First-principles data

Ba₆O₁₅Rh₅ (space group R32) was studied in r2SCAN, where its VB1–VB2 splitting in the spin channel of the VBM equals 0.07 eV.
Within r2SCAN+rVV10, CeDy₃K₄S₈ (space group R-3m) is found to have a VB1–VB2 splitting in the spin channel of the VBM of 2.04 eV and a depth of the opposite-spin valence-band top below the VBM of 2.01 eV.
AuPuRbS₃ (space group Cmcm) was studied in r2SCAN+rVV10, where its VB1–VB2 splitting in the spin channel of the VBM equals 0.26 eV.
Within r2SCAN+U, Br₆MgNaU (space group P-31c) is found to have a VB1–VB2 splitting in the spin channel of the VBM of 0.00 eV and a depth of the opposite-spin valence-band top below the VBM of 2.23 eV.
Within r2SCAN+U, jimboite (B₂Mn₃O₆) is found to have a VB1–VB2 splitting in the spin channel of the VBM of 0.01 eV.
Within r2SCAN+U, AsCa₂CrO₆ (space group P2₁/m) is found to have a VB1–VB2 splitting in the spin channel of the VBM of 0.03 eV.
CoO₅PdSr₂ (space group Cmc2₁) was studied in r2SCAN+U, where its VB1–VB2 splitting in the spin channel of the VBM equals 0.00 eV.
Within r2SCAN, Ba2Cu3O5 (space group Cmmm) is found to have a VB1–VB2 splitting in the spin channel of the VBM of 0.32 eV.
Cu₁₀Mn₂S₁₃Sb₄ (space group I-42m) was studied in r2SCAN, where its VB1–VB2 splitting in the spin channel of the VBM equals 0.00 eV.
Within r2SCAN+U+rVV10, Cl₉NaRb₃V₂ (space group C2/m) is found to have a VB1–VB2 splitting in the spin channel of the VBM of 0.41 eV.
Within r2SCAN, AgO₄S (space group Pnma) is found to have a VB1–VB2 splitting in the spin channel of the VBM of 0.00 eV.
Ge₂La₆MnS₁₄ (space group P3) was studied in r2SCAN, where its VB1–VB2 splitting in the spin channel of the VBM equals 0.00 eV.